Computed values

With DFT-PBEsol, we obtain for La2ScYO6 in P21/c an average distance from the La site to its 4 nearest neighbors of 2.402 angstrom.
With DFT-PBEsol, we obtain for TaLaO4 in P-4m2 (in the LuTaO4 lattice) (remark: doubtful) an average distance from the La site to its 4 nearest neighbors of 2.323 angstrom.
Calculations on Al2LuLaO6 in P21/c with DFT-r2SCAN yield an average distance from the La site to its 4 nearest neighbors of 2.361 angstrom.